U2TlSe6 (space group #71), +3.6% biaxial strain in the (001) plane
functional: DFT-r2SCAN
magnetization M: 0.50 μ_B/atom

Ca5Au4Mg (space group P4/mmm)
functional: rSCAN
computed Eg: 0.00 eV

Ca2MgO3 (space group #164)
functional: DFT-r2SCAN
elastic Debye temperature θD: 702.6 K

MoIr2Co (space group #38)
functional: DFT-PBEsol
bulk modulus: 336 GPa